DFT results

PET-OMat-S (machine-learned potential) run on TiTaC2 (R-3m), Zr_Ta center, substituted fraction x = 1/7 finished: substitution energy = -0.22 eV
PBE run on elemental silver, film with its surfaces parallel to the (0001) planes, ca. 12 Å thick, outermost silver exchanged for germanium finished: density of states within about 0.2 eV of the Fermi level = 0.376 states/eV per atom
MACE-MPA-0 (machine-learned potential) run on TiGeO4 (Cmmm), (010) surface, 16.3 Å thin film finished: surface energy = 0.82 J/m2
HSE06@PBE run on AgGaSeTe (Cc), (010) surface, 4.3 Å thin film finished: calculated smallest direct gap = 2.945 eV